| Crystal | System | Functional | Remark | ¹⁷O NMR quadrupolar coupling parameter C_Q [MHz] | Asymmetry parameter η of the electric field gradient tensor |
|---|---|---|---|---|---|
| a-In-Zn-O (cation ratio In:Zn = 1:3) | O atom (bonded to 1 In and 3 Zn; 3.08 Å from the defect) at an O vacancy (charge 0; the missing O was bonded to 1 In and 3 Zn; nearest metals Zn at 1.5 Å, Zn at 1.5 Å, In at 2.1 Å, Zn at 2.5 Å and Zn at 3.0 Å) | r²SCAN | such values missed their lab check; a learned potential made the glass; it may ionize in a larger cell | 4.28 | 0.76 |